Formula, Space group, Functional, Onset of direct absorption at 1 per μm [eV], Calculated onset above band gap [eV], Onset of direct absorption at 10 per μm [eV], Direct absorption at 589 nm [per μm], Efficiency of an ideal solar cell 0.5 μm thick by direct absorption [%]
cerium(III) oxyfluoride, "R-3m, No. 166", r2SCAN+U shifted to the HSE06 gap, 3.60, 0.19, 7.24, 0.00, 0.8
KSrY(BO3)2, "P2_1/m, No. 11", r2SCAN shifted to the HSE06 gap, 6.96, 1.27, 7.44, 0.00, 0.0